Calculated properties

1. tetragonal Sc2ZrZn [No. 123], (1 1 0) face, thickness t = 4.5 Å: r2SCAN DOS within ~0.2 eV of EF 0.903 states/eV per atom